{"compound": "CsCl-type IrAl", "method": "BLYP", "remark": "without LO-TO splitting", "ω_max(Γ) [cm-1]": 233}
{"compound": "calcite CaCO3", "space_group": "R-3c, rhombohedral", "system": "biaxial ε_∥ = +0.8%, (0001) plane", "method": "PBEsol", "strain perpendicular to the (0001) plane [%]": -1.106}